Computed values

crystal, system, theory, remark, result
reaction EtCpH* → (EtCp)* + H* on Si-terminated CoSi2(111), EtCpH: 1-ethylcyclopentadiene, harmonic transition-state theory on rev-vdW-DF2, this method missed its lab check on barriers, "log₁₀ of the forward rate constant kf (s⁻¹) at 200 °C 7.6; log₁₀ of the forward rate constant kf (s⁻¹) at 300 °C 8.9; log₁₀ of the forward rate constant kf (s⁻¹) at 400 °C 9.8; log10 kb (s⁻¹ per site, unit coverages) at 300 °C 7.0; reactive sticking coefficient at 300 °C (log10) -0.7"
"bare W(110) vs. amorphous Si3N4 (4.3 nm⁻² NH2, 4.3 nm⁻² NH)", "initial uptake of HfI4 after the inhibitor aniline (100 Pa; a full layer wherever it stays), precursor at 10 Pa", transition-state theory on optB88-vdW//r2SCAN+rVV10 (no better than guessing on published processes), "r2SCAN+rVV10 missed its lab check on sticking probabilities; first steps on ideal surfaces, not a film's selectivity; one patch of a glass that a learned potential made; the slab has a lower form; this approach missed its lab check on selectivity; uptake on Si3N4 may be too high; uptake on W(110) may be too high", log10 of the uptake selectivity for W(110) over Si3N4 (ratio of rates) at 150 °C 0.0; log10 of the uptake selectivity for W(110) over Si3N4 (ratio of rates) at 250 °C 0.0; log10 of the uptake selectivity for W(110) over Si3N4 (ratio of rates) at 350 °C 0.0
reaction MoCp2* + H* → Mo(Cp)* + CpH* on Mo/Si-terminated tetragonal MoSi2(110), -, rev-vdW-DF2, "this method missed its lab check; the saddle is only one stage's, and another may be higher; DFT didn't follow the whole path", Ea relative to separately adsorbed reactants 1.41 eV
the reaction cyclo[C(CH2CH3)(SiI3)CHCHCHCH]* → (EtCp)* + SiI3* on Ni-terminated δ-Ni2Si(100) (axes b < a < c), -, rev-vdW-DF2, "this method missed its lab check; the path may rise further; only an estimate, as no saddle converged; further bonds break past the saddle", transition-state energy relative to the adsorbed reactant 0.25 eV; energy of the activated complex relative to the reactant in the gas phase -1.82 eV